First-principles data

With r²SCAN, we obtain for a dilute Zr-on-Ta substitution (ZrTa) in TaN (P-62m) a ΔH_soln (at solute saturation) of -0.18 eV and a change in volume on solute incorporation of 2.9 Å³ per solute atom.

With r²SCAN, we obtain for a dilute C-on-B substitution (CB) in Co₂B (I4/mcm) a ΔH_soln (at solute saturation) of 1.59 eV and a change in volume on solute incorporation of -0.8 Å³ per solute atom.